We ran DD-PBE0 on HSE06 geometries on the O vacancy (V_O) in hexagonal lanthanum oxide (net charge -1, electron spin 1/2, O lattice position surrounded by 6 La atoms at distances averaging 2.73 Å, symmetry close to C_3v) (remark: this charge is never the stable one; the defect's images may have set the spin's place) and found that its net spin on all the La atoms is 0.53 electrons and its net spin on all the O atoms is 0.47 electrons.